Simulation summary

Compound & Space group & Case & Method & Remark & Result \\
\hline
2H-CuScO2 & P63/mmc & +1.5% uniaxial strain along [0001] & r2SCAN meta-GGA & doubtful & hole mass (harmonic mean over directions) 1.865 m_e \\
cubic TiMg6S8 & Fm-3m & - & r2SCAN meta-GGA & - & hole mass (harmonic mean over directions) 0.662 m_e; median energy of the optical transitions 6.579 eV \\
monoclinic sulfuric anhydride & P21/c & -1% uniaxial strain along [001] & rev-vdW-DF2 & - & hole mass (harmonic mean over directions) 3.384 m_e; energy relative to the unstrained cell 0.317 meV/atom; uniaxial stress, positive in tension -0.240 GPa \\
rhombohedral ZnScInO4 & R3m & +1% biaxial strain in the (0001) plane & r2SCAN meta-GGA & doubtful & hole mass (harmonic mean over directions) 2.216 m_e \\